First-principles data

formula, functional, remark, result
amorphous Sn62In26Zn12 oxide, r²SCAN+rVV10, a learned potential made the glass, "c_v (harmonic, 100 K) 0.164 J g⁻¹ K⁻¹; c_v (harmonic, 150 K) 0.241 J g⁻¹ K⁻¹; c_v (harmonic, 200 K) 0.301 J g⁻¹ K⁻¹; c_v (harmonic, 250 K) 0.345 J g⁻¹ K⁻¹; c_v (harmonic, 300 K) 0.378 J g⁻¹ K⁻¹; c_v (harmonic, 400 K) 0.419 J g⁻¹ K⁻¹"
Si0.67Al0.33O0.48N0.9 glass, r²SCAN+rVV10, a learned potential made the glass, "c_v (harmonic, 500 K) 0.974 J g⁻¹ K⁻¹; c_v (harmonic, 600 K) 1.04 J g⁻¹ K⁻¹"
Se74Te14Ga12 glass, r²SCAN+rVV10, a learned potential made the glass, "c_v (harmonic, 500 K) 0.290 J g⁻¹ K⁻¹; c_v (harmonic, 600 K) 0.291 J g⁻¹ K⁻¹"
amorphous Nb61Zr39 oxide, r²SCAN+rVV10, a learned potential made the glass, "c_v (harmonic, 100 K) 0.191 J g⁻¹ K⁻¹; c_v (harmonic, 150 K) 0.294 J g⁻¹ K⁻¹; c_v (harmonic, 200 K) 0.373 J g⁻¹ K⁻¹; c_v (harmonic, 250 K) 0.432 J g⁻¹ K⁻¹; c_v (harmonic, 300 K) 0.476 J g⁻¹ K⁻¹; c_v (harmonic, 400 K) 0.532 J g⁻¹ K⁻¹"
amorphous Ti63Ta24La13 oxide, r²SCAN+rVV10, a learned potential made the glass, "c_v (harmonic, 100 K) 0.177 J g⁻¹ K⁻¹; c_v (harmonic, 150 K) 0.274 J g⁻¹ K⁻¹; c_v (harmonic, 200 K) 0.351 J g⁻¹ K⁻¹; c_v (harmonic, 250 K) 0.409 J g⁻¹ K⁻¹; c_v (harmonic, 300 K) 0.452 J g⁻¹ K⁻¹; c_v (harmonic, 400 K) 0.508 J g⁻¹ K⁻¹"
Te66Ge26Ga8 glass, r²SCAN+rVV10, a learned potential made the glass, "c_v (harmonic, 500 K) 0.227 J g⁻¹ K⁻¹; c_v (harmonic, 600 K) 0.228 J g⁻¹ K⁻¹"
amorphous Si71Sr19La10 oxynitride with 63% N, r²SCAN+rVV10, a learned potential made the glass, "c_v (harmonic, 500 K) 0.676 J g⁻¹ K⁻¹; c_v (harmonic, 600 K) 0.715 J g⁻¹ K⁻¹"
Se94Sn6 glass, r²SCAN+rVV10, a learned potential made the glass, "c_v (harmonic, 100 K) 0.224 J g⁻¹ K⁻¹; c_v (harmonic, 150 K) 0.261 J g⁻¹ K⁻¹; c_v (harmonic, 200 K) 0.278 J g⁻¹ K⁻¹; c_v (harmonic, 250 K) 0.288 J g⁻¹ K⁻¹; c_v (harmonic, 300 K) 0.293 J g⁻¹ K⁻¹; c_v (harmonic, 400 K) 0.299 J g⁻¹ K⁻¹"
Te77Ga17Se6 glass, r²SCAN+rVV10, a learned potential made the glass, "c_v (harmonic, 500 K) 0.215 J g⁻¹ K⁻¹; c_v (harmonic, 600 K) 0.216 J g⁻¹ K⁻¹"
Te83Ge10S7 glass, r²SCAN+rVV10, a learned potential made the glass, "c_v (harmonic, 100 K) 0.175 J g⁻¹ K⁻¹; c_v (harmonic, 150 K) 0.194 J g⁻¹ K⁻¹; c_v (harmonic, 200 K) 0.202 J g⁻¹ K⁻¹; c_v (harmonic, 250 K) 0.207 J g⁻¹ K⁻¹; c_v (harmonic, 300 K) 0.209 J g⁻¹ K⁻¹; c_v (harmonic, 400 K) 0.212 J g⁻¹ K⁻¹"
Ge50Se29Te21 glass, r²SCAN+rVV10, a learned potential made the glass, "c_v (harmonic, 500 K) 0.286 J g⁻¹ K⁻¹; c_v (harmonic, 600 K) 0.287 J g⁻¹ K⁻¹"
"Ta2O5-Al2O3-ZrO2 glass (23.4 mol% Al2O3 and 13.1 mol% ZrO2, balance Ta2O5)", r²SCAN+rVV10, a learned potential made the glass, "c_v (harmonic, 500 K) 0.406 J g⁻¹ K⁻¹; c_v (harmonic, 600 K) 0.422 J g⁻¹ K⁻¹"
Ga2O3-doped ZnO glass (20.5 mol% Ga2O3), r²SCAN+rVV10, a learned potential made the glass, "c_v (harmonic, 500 K) 0.572 J g⁻¹ K⁻¹; c_v (harmonic, 600 K) 0.589 J g⁻¹ K⁻¹"
Si0.6C0.4 glass (mass density 2.644 g cm⁻³), r²SCAN+rVV10, a learned potential made the glass, "c_v (harmonic, 100 K) 0.195 J g⁻¹ K⁻¹; c_v (harmonic, 150 K) 0.371 J g⁻¹ K⁻¹; c_v (harmonic, 200 K) 0.526 J g⁻¹ K⁻¹; c_v (harmonic, 250 K) 0.652 J g⁻¹ K⁻¹; c_v (harmonic, 300 K) 0.750 J g⁻¹ K⁻¹; c_v (harmonic, 400 K) 0.884 J g⁻¹ K⁻¹"
Ge47Se34Ga19 glass, r²SCAN+rVV10, a learned potential made the glass, "c_v (harmonic, 100 K) 0.220 J g⁻¹ K⁻¹; c_v (harmonic, 150 K) 0.271 J g⁻¹ K⁻¹; c_v (harmonic, 200 K) 0.296 J g⁻¹ K⁻¹; c_v (harmonic, 250 K) 0.309 J g⁻¹ K⁻¹; c_v (harmonic, 300 K) 0.317 J g⁻¹ K⁻¹; c_v (harmonic, 400 K) 0.325 J g⁻¹ K⁻¹"
In0.68Zn0.32O1.34 glass, r²SCAN+rVV10, a learned potential made the glass, "c_v (harmonic, 500 K) 0.445 J g⁻¹ K⁻¹; c_v (harmonic, 600 K) 0.456 J g⁻¹ K⁻¹"